Simulation summary

| compound | symmetry | method | crystal density [g/cm3] | formation energy ΔE_cp relative to the most competing phases [meV per atom] | cohesive energy per atom [eV atom⁻¹] |
|---|---|---|---|---|---|
| F1 Se2 Y1 | P4/nbm | r2SCAN+rVV10 | 4.97 | 116 | 4.98 |